Calculated properties

Task: estimate the hybrid DFT (HSE06) result for an O vacancy with added H near the interface of amorphous La2O3 on amorphous SiO2 (1.8 Å into the amorphous La2O3 from interface 1) (remark: one site in one model; the defect moves or rebonds away from this site; a lower structure may be missing; the passivant doesn't stay bonded at the defect; includes a wider rearrangement of the stack; an unsure charge correction; not checked against measurements).
Answer: Eb(H) referenced to H interstitial 5.5 Å inside a-La₂O₃, bound > 0, EF = EV of a-La₂O₃ -0.51 eV and binding energy of H relative to interstitial H at 5.5 Å into the amorphous La₂O₃, positive for bound, EF at the a-La₂O₃ midgap -0.25 eV